First-principles data

[r²SCAN] Cd6Hg2PS7 (Amm2, No. 38), close pair: minimum P–P separation = 4.111 Å
[r2SCAN+D3(BJ)] Ga15Al9Se12P2S10 (Cm, No. 8), far pair: minimum P–P separation = 7.894 Å
[r²SCAN] Sr4Sn2PO7 (Cm, No. 8), middle pair: minimum P–P separation = 2.206 Å
[r2SCAN+D3(BJ)] Zr3PTe14 (Cm), middle pair: minimum P–P separation = 3.787 Å
[r²SCAN] Ag4Cu4PO5 (C2), far pair: minimum P–P separation = 4.887 Å
[r²SCAN] Mg7Sc7P2Se12 (P1), middle pair: minimum P–P separation = 4.012 Å
[r²SCAN] Sn2Si6C2Ge5P (P1, No. 1), close pair: minimum P–P separation = 3.597 Å
[r²SCAN] Li6Nb2PO6 (P1, No. 1), close pair: minimum P–P separation = 2.189 Å
[r²SCAN] In6Ga6PN9As2 (Pm), close pair: minimum P–P separation = 3.539 Å